Computed values

Formula & Space group & Case & Method & Remark & Result \\
\hline
rutile tin dioxide & - & complex formed by a niobium-on-tin substitution and the tin vacancy & HSE06 & Nb_Sn–v_Sn can rearrange into a lower defect & spin magnetic moment in the -2 charge state 1 μB; spin magnetic moment in the -3 charge state 0 μB \\
alpha-quartz SiO2 & P3221 & N on O's site next to interstitial Li & HSE06 & the host may rearrange around N_O–Li_i(-2); some electrons of N_O–Li_i(-2) may be the host's own & spin magnetic moment in the -2 charge state 0 μB \\
β-gallium(III) oxide & C2/m, monoclinic & complex formed by an aluminum-on-gallium substitution and a sulfur-on-oxygen substitution & HSE06 & the host may rearrange around Al_Ga–S_O(+4) & spin magnetic moment in the +4 charge state 0 μB \\
sapphire (aluminum oxide) & - & complex formed by an yttrium-on-aluminum substitution and the aluminum vacancy & HSE06 & Y_Al–v_Al can rearrange into a lower defect & spin magnetic moment in the 0 charge state 1 μB; spin magnetic moment in the -1 charge state 0 μB; spin magnetic moment in the -3 charge state 0 μB \\